Computed values

Q: What does r2SCAN + SOC give for free holes in SrZrSi3O9 (space group P-6c2)?
A: The 300 K Seebeck coefficient when doped to 1e+18 carriers per cubic centimeter is 707 μV K⁻¹, the 300 K Seebeck coefficient when doped to 1e+19 carriers per cubic centimeter is 509 μV K⁻¹, the 300 K Seebeck coefficient when doped to 1e+20 carriers per cubic centimeter is 310 μV K⁻¹ and the 300 K Seebeck coefficient when doped to 1e+21 carriers per cubic centimeter is 116 μV K⁻¹.